First-principles data

formula  space group  method  average volume per atom [Å³ per atom]
Ti3VZnAlC2  Cm  DFT-PBEsol  13.0